## HfTa3In8 (space group #139)
MACE-MPA-0 (machine-learned potential) results
ΔH_f: 0.1 eV atom⁻¹

## TaTi2N3 (space group #155)
optB88-vdW results
D(E) averaged from about 0.2 eV below to about 0.2 eV above E_F: 0.790 states/eV per atom

## Mo2TiS5Se (space group Cm), on the lattice of Hf2TiS5Se
DFT-PBEsol results
computed energy band gap: 0.0 eV

## Sn5PbSiO8 (space group #44)
MACE-MPA-0+D3(BJ) (machine-learned potential) results
compression modulus: 30 GPa

## B3N2As (space group #119), [001] axis strained uniaxially by -2.4%
PBEsol on HSE06 bands with spin–orbit coupling results
μ_n (directional avg., T = 300 K): 579.4 cm²/(V s)
longitudinal electron mobility (parallel to stress, 300 K): 128.4 cm²/(V s)
electron mobility μ_e at 300 K averaged over directions normal to the stress axis: 804.9 cm²/(V s)
isotropically averaged hole mobility (T = 300 K): 261.9 cm²/(V s)
longitudinal hole mobility μ_h (along the stress, T = 300 K): 144.0 cm²/(V s)
300 K mobility of holes averaged over directions perpendicular to the stress: 320.8 cm²/(V s)

## Sc2AsSe (space group P4/mmm)
DFT-r2SCAN results
compression modulus: 91 GPa

## LuLi2GaS4 (space group #82)
PET-OMat-S (machine-learned potential) results
compression modulus: 38 GPa

## Al3Ga2N4As (space group R3m)
DFT-HSE06 results
computed energy band gap: 0.0 eV